First-principles data

r2SCAN+rVV10 run on bare TiN(100), reaction MoO2Cl2 → MoO2Cl* + Cl* at a full inhibitor layer of 1,3-diisopropylimidazol-2-ylidene (bound by IiPr → C9H15N2* + ½ H2; 1.7 per nm²), less one molecule per cell,, 1.78 nm² cell (remark: its electronic state is in doubt) finished: Bader partial charge on the reacting Ti atom in the transition-state structure = 1.86 e, Bader partial charge on the reacting Mo atom in the transition-state structure = 1.64 e, Bader partial charge on the reacting Cl atom in the transition-state structure = -0.75 e